Simulation summary

When an O atom (bonded to 3 In and 1 Zn; 2.49 Å from the defect) at an O vacancy holding two H (charge +2; as one H on metal and a hydroxyl; the missing O was bonded to 3 In; nearest metals In at 2.0 Å, In at 2.1 Å, In at 2.3 Å, Zn at 3.4 Å and In at 3.6 Å) in amorphous indium zinc oxide with an atomic In:Zn ratio of 5:1 is calculated with HSE06 on r2SCAN geometries (remark: such values missed their lab check; a learned potential made the glass), the C_Q(¹⁷O) is -2.86 MHz. When an O atom (bonded to 1 In, 1 Ga and 1 Zn; 3.14 Å from the defect) at interstitial H (charge -1; as H on metal; nearest metals Ga at 1.5 Å, Ga at 2.4 Å, Ga at 2.8 Å, Ga at 3.1 Å and Ga at 3.3 Å) in amorphous 2:3:1 indium-gallium-zinc oxide is calculated with DFT-r2SCAN (remark: such values missed their lab check; a learned potential made the glass; usually not the lowest form at this charge; includes a lasting rearrangement of the glass; the sign means little, as η is near 1), the C_Q(¹⁷O) is 3.34 MHz and the quadrupole asymmetry parameter η is 0.97. We ran LAK on r2SCAN geometries on an O atom (bonded to 3 Ga; 2.91 Å from the defect) at interstitial H (charge -1; as H on metal; nearest metals Ga at 1.5 Å, Ga at 2.2 Å, Ga at 2.7 Å, Ga at 2.8 Å and Ga at 2.9 Å) in amorphous Ga2O3 (remark: such values missed their lab check; a learned potential made the glass; usually not the lowest form at this charge) and found that its C_Q(¹⁷O) is 5.65 MHz. When an O atom (bonded to 2 In and 2 Zn; 2.87 Å from the defect) at an O vacancy holding two H (charge +2; as one H on metal and a hydroxyl; the missing O was bonded to 2 In and 2 Zn; nearest metals In at 2.1 Å, Zn at 2.1 Å, Zn at 2.4 Å, In at 2.8 Å and Zn at 3.0 Å) in amorphous In-Zn oxide (In:Zn = 1:2) is calculated with DFT-r2SCAN (remark: such values missed their lab check; a learned potential made the glass), the C_Q(¹⁷O) is 1.85 MHz and the quadrupole asymmetry parameter η is 0.69. When an O atom (bonded to 1 In and 2 Ga; 2.77 Å from the defect) at interstitial H (charge +1; as a hydroxyl; nearest metals Ga at 2.5 Å, In at 2.6 Å, Ga at 2.6 Å, Ga at 2.7 Å and In at 2.8 Å) in amorphous In-Ga oxide (In:Ga = 1:5) is calculated with HSE06 on r2SCAN geometries (remark: such values missed their lab check; a learned potential made the glass), the C_Q(¹⁷O) is 5.30 MHz. When an O atom (bonded to 2 In and 1 Ga; 3.83 Å from the defect) at an O vacancy holding one H (charge -1; as H on metal; the missing O was bonded to 3 Ga; nearest metals Ga at 2.0 Å, Ga at 2.0 Å, Ga at 2.6 Å, In at 3.2 Å and Ga at 3.3 Å) in amorphous In-Ga oxide (In:Ga = 1:2) is calculated with DFT-r2SCAN (remark: such values missed their lab check; a learned potential made the glass; metals trap two of the electrons, and in HSE06 such forms are almost never as stable as charge +1), the C_Q(¹⁷O) is 5.00 MHz and the quadrupole asymmetry parameter η is 0.32. When an O atom (bonded to 3 Ga; 2.73 Å from the defect) at an O vacancy holding one H (charge +1; as H on metal; the missing O was bonded to 3 Ga; nearest metals Ga at 1.8 Å, Ga at 1.9 Å, Ga at 2.8 Å, Ga at 3.5 Å and Ga at 3.7 Å) in amorphous gallium zinc oxide with an atomic Ga:Zn ratio of 2:1 is calculated with HSE06 on r2SCAN geometries (remark: such values missed their lab check; a learned potential made the glass; includes a lasting rearrangement of the glass), the C_Q(¹⁷O) is 6.67 MHz. When an O atom (bonded to 2 In and 2 Zn; 2.35 Å from the defect) at interstitial H (charge +1; as a hydroxyl; nearest metals In at 2.5 Å, In at 2.6 Å, In at 2.7 Å, Ga at 2.7 Å and Zn at 3.0 Å) in amorphous 5:1:6 indium-gallium-zinc oxide is calculated with DFT-r2SCAN (remark: such values missed their lab check; a learned potential made the glass), the C_Q(¹⁷O) is 3.31 MHz and the quadrupole asymmetry parameter η is 0.85.